K3AuSO4 in P-43m was studied in r²SCAN+rVV10, where its lowest hole effective mass in any crystal direction equals 0.83 m0, its hole effective mass in the heaviest direction equals 0.83 m0, its DOS effective mass m_d* for holes equals 0.78 m0, its energy separation to the next band at the valence band maximum equals 0.53 eV, its minimum splitting between the top two valence bands near the VBM equals 0.44 eV and its splitting between the spin-up and spin-down valence band maxima equals 0.00 eV. GaAl3O6 in R3 was studied in a calculation of effective masses (r²SCAN on HSE06's structure, without spin-orbit coupling), where its lowest hole effective mass in any crystal direction equals 3.02 m0, its hole effective mass in the heaviest direction equals 3.05 m0, its energy separation to the next band at the valence band maximum equals 0.16 eV, its smallest vertical gap to the next band up among states near the conduction band edge equals 3.32 eV and its minimum splitting between the top two valence bands near the VBM equals 0.00 eV. Within a calculation of effective masses (r²SCAN on HSE06's structure, without spin-orbit coupling), CdZnGe2P4 in I-4 is found to have a lowest hole effective mass in any crystal direction of 0.41 m0, a hole effective mass in the heaviest direction of 0.48 m0, an energy separation to the next band at the valence band maximum of 0.09 eV, a smallest vertical gap to the next band up among states near the conduction band edge of 0.29 eV, a minimum splitting between the top two valence bands near the VBM of 0.01 eV and a larger of the average electron and hole effective masses in r2SCAN of 0.45 m0. Within a calculation of effective masses (r²SCAN on HSE06's structure, without spin-orbit coupling), LuCu₃Se₂I₂ in R3m is found to have a lowest hole effective mass in any crystal direction of 0.856 m0, a hole effective mass in the heaviest direction of 6.106 m0 and an energy separation to the next band at the valence band maximum of 0.00 eV. Al₄CO₄ in Cmc2₁ was studied in a calculation of effective masses (r²SCAN on HSE06's structure, without spin-orbit coupling), where its lowest hole effective mass in any crystal direction equals 5.62 m0, its hole effective mass in the heaviest direction equals 17.43 m0, its energy separation to the next band at the valence band maximum equals 0.00 eV, its minimum vertical separation between the two lowest conduction bands near the CBM (r2SCAN) equals 1.64 eV, its minimum splitting between the top two valence bands near the VBM equals 0.00 eV and its splitting between the spin-up and spin-down conduction band minima equals 0.00 eV. Tl₂Si₂O₇ in C2/m was studied in a calculation of effective masses (r²SCAN on HSE06's structure, without spin-orbit coupling), where its lowest hole effective mass in any crystal direction equals 0.99 m0, its hole effective mass in the heaviest direction equals 6.61 m0, its energy separation to the next band at the valence band maximum equals 0.36 eV, its smallest vertical gap to the next band up among states near the conduction band edge equals 2.76 eV and its minimum splitting between the top two valence bands near the VBM equals 0.26 eV. Pb₂ZrTiO₆ in R3m was studied in a calculation of effective masses (r²SCAN on HSE06's structure, without spin-orbit coupling), where its lowest hole effective mass in any crystal direction equals 0.66 m0, its hole effective mass in the heaviest direction equals 0.80 m0, its energy separation to the next band at the valence band maximum equals 0.51 eV, its smallest vertical gap to the next band up among states near the conduction band edge equals 0.00 eV and its minimum splitting between the top two valence bands near the VBM equals 0.41 eV. LiGaSeS in Cc was studied in a calculation of effective masses (r²SCAN on HSE06's structure, without spin-orbit coupling), where its lowest hole effective mass in any crystal direction equals 0.44 m0, its hole effective mass in the heaviest direction equals 2.91 m0, its energy separation to the next band at the valence band maximum equals 0.23 eV, its minimum vertical separation between the two lowest conduction bands near the CBM (r2SCAN) equals 0.51 eV, its minimum splitting between the top two valence bands near the VBM equals 0.15 eV and its splitting between the spin-up and spin-down conduction band minima equals 0.00 eV. Within a calculation of effective masses (r²SCAN on HSE06's structure, without spin-orbit coupling), PbGeO₃ in R3̄ is found to have a lowest hole effective mass in any crystal direction of 0.68 m0, a hole effective mass in the heaviest direction of 1.55 m0, an energy separation to the next band at the valence band maximum of 0.82 eV, a smallest vertical gap to the next band up among states near the conduction band edge of 0.73 eV and a minimum splitting between the top two valence bands near the VBM of 0.64 eV. Sr3SnSeS3 in Cm was studied in a calculation of effective masses (r²SCAN on HSE06's structure, without spin-orbit coupling), where its lowest hole effective mass in any crystal direction equals 0.11 m0, its hole effective mass in the heaviest direction equals 5.99 m0, its energy separation to the next band at the valence band maximum equals 2.06 eV, its smallest vertical gap to the next band up among states near the conduction band edge equals 0.14 eV, its minimum splitting between the top two valence bands near the VBM equals 1.94 eV and its splitting between the spin-up and spin-down conduction band minima equals 0.00 eV. NaTlSe₂ in I4/mcm was studied in a calculation of effective masses (r²SCAN on HSE06+D3's structure, without spin-orbit coupling), where its lowest hole effective mass in any crystal direction equals 0.78 m0, its hole effective mass in the heaviest direction equals 2.81 m0, its energy separation to the next band at the valence band maximum equals 0.52 eV, its smallest vertical gap to the next band up among states near the conduction band edge equals 1.18 eV, its minimum splitting between the top two valence bands near the VBM equals 0.35 eV and its larger of the average electron and hole effective masses in r2SCAN equals 1.02 m0. hexagonal Mg₃BN₃ was studied in a calculation of effective masses (r²SCAN on HSE06's structure, without spin-orbit coupling), where its lowest hole effective mass in any crystal direction equals 2.21 m0, its energy separation to the next band at the valence band maximum equals 0.00 eV, its smallest vertical gap to the next band up among states near the conduction band edge equals 0.33 eV, its minimum splitting between the top two valence bands near the VBM equals 0.00 eV and its larger of the average electron and hole effective masses in r2SCAN equals 3.25 m0. Within a calculation of effective masses (r²SCAN on HSE06's structure, without spin-orbit coupling), Mg₂GeO₄ in Imma is found to have a lowest hole effective mass in any crystal direction of 1.97 m0, a hole effective mass in the heaviest direction of 11.55 m0, an energy separation to the next band at the valence band maximum of 0.22 eV, a smallest vertical gap to the next band up among states near the conduction band edge of 1.61 eV and a minimum splitting between the top two valence bands near the VBM of 0.06 eV. Cd₂SiO₄ in Fd3̄m was studied in a calculation of effective masses (r²SCAN on HSE06's structure, without spin-orbit coupling), where its lowest hole effective mass in any crystal direction equals 1.66 m0, its hole effective mass in the heaviest direction equals 1.66 m0, its energy separation to the next band at the valence band maximum equals 0.00 eV, its smallest vertical gap to the next band up among states near the conduction band edge equals 1.95 eV and its minimum splitting between the top two valence bands near the VBM equals 0.00 eV. Pb₃Sb₂Se₅Br₂ in P3̄m1 was studied in a calculation of effective masses (r²SCAN on HSE06+D3's structure, without spin-orbit coupling), where its lowest hole effective mass in any crystal direction equals 0.53 m0, its hole effective mass in the heaviest direction equals 3.84 m0, its energy separation to the next band at the valence band maximum equals 0.39 eV, its smallest vertical gap to the next band up among states near the conduction band edge equals 0.43 eV and its minimum splitting between the top two valence bands near the VBM equals 0.14 eV. Within a calculation of effective masses (r²SCAN on HSE06's structure, without spin-orbit coupling), SrGeTeO₆ in P312 is found to have a lowest hole effective mass in any crystal direction of 6.21 m0, a hole effective mass in the heaviest direction of 9.63 m0, an energy separation to the next band at the valence band maximum of 0.29 eV, a smallest vertical gap to the next band up among states near the conduction band edge of 2.82 eV and a minimum splitting between the top two valence bands near the VBM of 0.04 eV. Within r²SCAN, Ca₃FeAs₃ in Pnma is found to have a lowest hole effective mass in any crystal direction of 2.81 m0, a hole effective mass in the heaviest direction of 5.33 m0, a DOS effective mass m_d* for holes of 5.51 m0, an energy separation to the next band at the valence band maximum of 0.00 eV, a minimum splitting between the top two valence bands near the VBM of 0.00 eV and a splitting between the spin-up and spin-down valence band maxima of 0.00 eV. CaZn2As2 in P-3m1 was studied in a calculation of effective masses (r²SCAN on HSE06's structure, without spin-orbit coupling), where its lowest hole effective mass in any crystal direction equals 0.29 m0, its hole effective mass in the heaviest direction equals 0.58 m0, its energy separation to the next band at the valence band maximum equals 0.00 eV, its smallest vertical gap to the next band up among states near the conduction band edge equals 0.65 eV, its minimum splitting between the top two valence bands near the VBM equals 0.00 eV and its larger of the average electron and hole effective masses in r2SCAN equals 0.35 m0. Within a calculation of effective masses (r²SCAN on HSE06's structure, without spin-orbit coupling), ordered Ba₀.₅Sr₀.₅O in I4₁/amd is found to have a lowest hole effective mass in any crystal direction of 0.69 m0, a hole effective mass in the heaviest direction of 23.09 m0, an energy separation to the next band at the valence band maximum of 0.00 eV, a smallest vertical gap to the next band up among states near the conduction band edge of 0.00 eV, a minimum splitting between the top two valence bands near the VBM of 0.00 eV and a splitting between the spin-up and spin-down conduction band minima of 0.00 eV. TlBO₃ in R3̄c was studied in a calculation of effective masses (r²SCAN on HSE06's structure, without spin-orbit coupling), where its lowest hole effective mass in any crystal direction equals 1.25 m0, its hole effective mass in the heaviest direction equals 2.30 m0, its energy separation to the next band at the valence band maximum equals 0.81 eV, its smallest vertical gap to the next band up among states near the conduction band edge equals 3.29 eV and its minimum splitting between the top two valence bands near the VBM equals 0.49 eV. ZnSnGeO₅ in C2/c was studied in a calculation of effective masses (r²SCAN on HSE06's structure, without spin-orbit coupling), where its lowest hole effective mass in any crystal direction equals 1.88 m0, its hole effective mass in the heaviest direction equals 4.18 m0, its energy separation to the next band at the valence band maximum equals 0.31 eV, its smallest vertical gap to the next band up among states near the conduction band edge equals 3.63 eV and its minimum splitting between the top two valence bands near the VBM equals 0.09 eV. LiNbO3-type MgSnO₃ was studied in a calculation of effective masses (r²SCAN on HSE06's structure, without spin-orbit coupling), where its lowest hole effective mass in any crystal direction equals 2.87 m0, its hole effective mass in the heaviest direction equals 3.02 m0, its energy separation to the next band at the valence band maximum equals 0.20 eV, its smallest vertical gap to the next band up among states near the conduction band edge equals 3.91 eV and its minimum splitting between the top two valence bands near the VBM equals 0.00 eV. GaBN₂ in I4̄2d was studied in a calculation of effective masses (r²SCAN on HSE06's structure, without spin-orbit coupling), where its lowest hole effective mass in any crystal direction equals 0.82 m0, its hole effective mass in the heaviest direction equals 0.91 m0, its energy separation to the next band at the valence band maximum equals 0.11 eV, its smallest vertical gap to the next band up among states near the conduction band edge equals 1.03 eV and its minimum splitting between the top two valence bands near the VBM equals 0.04 eV. Within a calculation of effective masses (r²SCAN on HSE06's structure, without spin-orbit coupling), ThHfN₂Te in I4mm is found to have a lowest hole effective mass in any crystal direction of 0.38 m0, a hole effective mass in the heaviest direction of 0.76 m0, an energy separation to the next band at the valence band maximum of 0.00 eV, a smallest vertical gap to the next band up among states near the conduction band edge of 1.27 eV, a minimum splitting between the top two valence bands near the VBM of 0.00 eV and a larger of the average electron and hole effective masses in r2SCAN of 1.47 m0.